Formula, Symmetry, System, Theory, Remark, Result
MoSi2 (moly disilicide), I4/mmm, substitutional scandium impurity at the silicon site, r2SCAN meta-GGA, not checked against measurements; may not be converged with the cell's size, solution energy of Sc relative to bulk Sc and bulk Si 1.09 eV
TiN (titanium(III) nitride), Fm-3m, substitutional cadmium impurity at the titanium site, r2SCAN meta-GGA, not checked against measurements, solution energy of Cd relative to bulk Cd and bulk Ti 6.07 eV
W2C (tungsten hemicarbide), P-31m, "substitutional osmium impurity at the tungsten site, rich limits set by the pure elements or spontaneous vacancies, ignoring other compounds", optB86b-vdW on r2SCAN geometries, not checked against measurements, "defect formation energy of dissolved Os, W-rich chemical potentials, bulk Os reference 1.13 eV; defect formation energy of dissolved Os, C-rich chemical potentials, bulk Os reference 1.05 eV"
Hf_i in amorphous ZrB2, -, "relaxed from the largest voids, mean over sites", PBEsol on r2SCAN geometries, not checked against measurements; a learned potential made the glass; the glass settled further at some sites, E_sol vs. bulk Hf -0.03 eV
an extra La atom in amorphous W50Si20N30, -, "relaxed from the largest voids, mean over sites", r2SCAN meta-GGA, not checked against measurements; a learned potential made the glass, E_sol vs. bulk La -1.39 eV
MoN, Pnma, "interstitial Ar, most stable site, Ar takes a site of N and pushes that atom out, Ar next to 6 Mo and 9 N, host N displaced off the lattice sites, Ar taken from Ar gas", r2SCAN+rVV10 on rescaled r2SCAN geometries, "not checked against measurements; the defect's cell may have distorted, which slightly raises its energy; the small cell strains the interstitial, raising its energy", solution energy without ZPE correction 12.67 eV; solution energy with zero-point vibrational energy (ZPVE) evaluated at the r2SCAN level 12.72 eV
CoAl (cobalt monoaluminide), Pm-3m, "argon at an interstitial site, most stable site, Ar next to 2 Co and 4 Al, Ar taken from Ar gas", r2SCAN meta-GGA, "not checked against measurements; run without spin, though r2SCAN would give the crystal moments; the small cell strains the interstitial, raising its energy", solution energy without ZPE correction 14.11 eV; heat of solution with zero-point correction 14.18 eV
vitreous ZrO2, -, "one triplet O2 molecule, at one cell's lowest site, centred 1.92 Å from the nearest atom of the undisturbed glass, closest contact O to Zr 2.37 Å", PBE0-D3(BJ) on r2SCAN+rVV10 geometries, not checked against measurements; a learned potential made the glass; the search can miss sites where the gas takes an electron or reacts, "solution energy E_sol (gas-phase reference, negative = bound) 1.08 eV"
amorphous TiO2, -, "one triplet O2 molecule, at one cell's lowest site, centred 2 Å from the nearest atom of the undisturbed glass, closest contact O to O 2.34 Å", rev-vdW-DF2 on r2SCAN+rVV10 geometries, not checked against measurements; a learned potential made the glass; the search can miss sites where the gas takes an electron or reacts, "solution energy E_sol (gas-phase reference, negative = bound) 0.94 eV"
MoP (molybdenum monophosphide), P-6m2, "substitutional niobium impurity at the molybdenum site, rich limits set by the pure elements or spontaneous vacancies, ignoring other compounds", PBEsol on r2SCAN geometries, not checked against measurements, "defect formation energy of dissolved Nb, Mo-rich chemical potentials, bulk Nb reference -0.56 eV; defect formation energy of dissolved Nb, P-rich chemical potentials, bulk Nb reference -2.08 eV"
ScAl, Pm-3m, "Hf on Sc's site, rich limits set by the pure elements or spontaneous vacancies, ignoring other compounds", r2SCAN meta-GGA, not checked against measurements, "defect formation energy of dissolved Hf, Sc-rich chemical potentials, bulk Hf reference 0.50 eV; defect formation energy of dissolved Hf, Al-rich chemical potentials, bulk Hf reference -0.48 eV"
excess Ni atom dissolved in fluorosilicate glass (SiOF) at 7% F, -, "charge +1, Fermi level at mid-gap, mean over cells' lowest sites", r2SCAN+rVV10 on r2SCAN geometries, not checked against measurements; the glass is a bond-switching model, E_sol vs. bulk Ni 2.50 eV; solution energy with a gas-phase Ni atom as reference -2.35 eV
Pd2Si (dipalladium silicide), P-62m, "substitutional tantalum impurity at the silicon site, the lowest of the inequivalent sites, rich limits set by the pure elements or spontaneous vacancies, ignoring other compounds", optB86b-vdW on r2SCAN geometries, not checked against measurements, "defect formation energy of dissolved Ta, Pd-rich chemical potentials, bulk Ta reference -0.29 eV; defect formation energy of dissolved Ta, Si-rich chemical potentials, bulk Ta reference 1.73 eV"
Mo_i in amorphous WO3, -, "charge +6, Fermi level at mid-gap, mean over cells' lowest sites", DD-PBE0 on r2SCAN geometries, not checked against measurements; a learned potential made the glass; the glass settled further in some cells, solution energy with a gas-phase Mo atom as reference -14.89 eV
Pd_i in amorphous Ti47N33O20, -, "relaxed from the largest voids, mean over sites", RPBE on r2SCAN geometries, not checked against measurements; a learned potential made the glass, E_sol vs. bulk Pd 1.44 eV
VSi2, P6222, "Br trapped at a vacancy of Si, Br next to 5 V and 9 Si, including the vacancy's formation, Br taken from HBr with release of H2, removed Si referred to the pure element", r2SCAN+rVV10 on rescaled r2SCAN geometries, not checked against measurements, solution energy without ZPE correction 3.87 eV; solution energy with zero-point vibrational energy (ZPVE) evaluated at the r2SCAN level 3.88 eV
HfN (hafnium(III) nitride), Fm-3m, "carbon at an interstitial site, most stable site, C taken from diamond", PBEsol on rescaled r2SCAN geometries, not checked against measurements, solution energy without ZPE correction 4.36 eV
W, Pm-3n, "Cr on W's site, the lowest of the inequivalent sites", r2SCAN meta-GGA, not checked against measurements, E_sol(Cr) vs. bulk Cr 0.57 eV
an extra Y atom in amorphous SiBCN with 8% H, -, "charge +3, Fermi level at mid-gap, mean over cells' lowest sites", HSE06 on r2SCAN geometries, not checked against measurements; the glass is a bond-switching model; the guest binds to a flaw of the glass in some cells; the glass settled further in some cells, solution energy with a gas-phase Y atom as reference -5.73 eV
TaN (tantalum(III) nitride), P-6m2, "substitutional osmium impurity at the tantalum site, rich limits set by the pure elements or spontaneous vacancies, ignoring other compounds", r2SCAN meta-GGA, not checked against measurements, "defect formation energy of dissolved Os, Ta-rich chemical potentials, bulk Os reference 4.96 eV; defect formation energy of dissolved Os, N-rich chemical potentials, bulk Os reference 2.31 eV"
ZrN (zirconium(III) nitride), Fm-3m, substitutional vanadium impurity at the zirconium site, optB86b-vdW on r2SCAN geometries, not checked against measurements, solution energy of V relative to bulk V and bulk Zr 2.13 eV
an extra Ni atom in amorphous SrTiO3, -, "charge +3, Fermi level at mid-gap, mean over cells' lowest sites", PBEsol on r2SCAN geometries, not checked against measurements; a learned potential made the glass, E_sol vs. bulk Ni 1.99 eV; solution energy with a gas-phase Ni atom as reference -3.47 eV
Rh_i in amorphous Na2Si2O5, -, "charge -1, Fermi level at mid-gap, mean over cells' lowest sites", HSE06 on r2SCAN geometries, not checked against measurements; a learned potential made the glass, solution energy with a gas-phase Rh atom as reference -0.51 eV
ZrSi2 (zirconium disilicide), Cmcm, platinum at an interstitial site, RPBE on r2SCAN geometries, not checked against measurements, E_sol(Pt) vs. bulk Pt -0.48 eV
Al, Fm-3m, "interstitial Br, most stable site, Br next to 4 Al, Br taken from HBr with release of H2", PBEsol on rescaled r2SCAN geometries, "not checked against measurements; the small cell strains the interstitial, raising its energy", solution energy without ZPE correction 4.44 eV; solution energy with zero-point vibrational energy (ZPVE) evaluated at the r2SCAN level 4.45 eV
Ti2CN, I4_1/amd, "substitutional yttrium impurity at the titanium site, an ordered alloy", PBEsol on r2SCAN geometries, not checked against measurements, solution energy of Y relative to bulk Y and bulk Ti 2.43 eV
Ag (metallic silver), Fm-3m, substitutional hafnium atom, RPBE on r2SCAN geometries, not checked against measurements, E_sol(Hf) vs. bulk Hf 0.60 eV
an extra Rh atom in amorphous Ga2O3, -, "charge +2, Fermi level at mid-gap, mean over cells' lowest sites", HSE06 on r2SCAN geometries, not checked against measurements; a learned potential made the glass, solution energy with a gas-phase Rh atom as reference -4.80 eV
Ti5Si3 (pentatitanium trisilicide), P6_3/mcm, "substitutional yttrium impurity at the silicon site, rich limits set by the pure elements or spontaneous vacancies, ignoring other compounds", RPBE on r2SCAN geometries, not checked against measurements, "defect formation energy of dissolved Y, Ti-rich chemical potentials, bulk Y reference 3.24 eV; defect formation energy of dissolved Y, Si-rich chemical potentials, bulk Y reference 5.24 eV"
Nb4N3, I4/mmm, "substitutional germanium impurity at the nitrogen site, the lowest of the inequivalent sites, rich limits set by the pure elements or spontaneous vacancies, ignoring other compounds", optB86b-vdW on r2SCAN geometries, not checked against measurements, "defect formation energy of dissolved Ge, Nb-rich chemical potentials, bulk Ge reference 3.28 eV; defect formation energy of dissolved Ge, N-rich chemical potentials, bulk Ge reference 5.96 eV"
Ir_i in amorphous La2Si2O7, -, "charge 0, mean over cells' lowest sites", DD-PBE0 on r2SCAN geometries, not checked against measurements; a learned potential made the glass, solution energy with a gas-phase Ir atom as reference -3.07 eV
RhAl (rhodium aluminide), Pm-3m, "substitutional ruthenium impurity at the aluminum site, rich limits set by the pure elements or spontaneous vacancies, ignoring other compounds", optB86b-vdW on r2SCAN geometries, not checked against measurements, "defect formation energy of dissolved Ru, Rh-rich chemical potentials, bulk Ru reference 1.63 eV; defect formation energy of dissolved Ru, Al-rich chemical potentials, bulk Ru reference 3.36 eV"